Simulation summary

We ran rev-vdW-DF2 on (CH3)3CNH2 adsorbed on Mo(110) precovered with 1.7 C6H6 per nm² (1.75 nm² cell) and found that its shortest N–Mo bond length between adsorbate and surface is 2.33 Å, its longest C-C bond length in the adsorbate is 1.54 Å and its intra-adsorbate C–N bond length is 1.51 Å.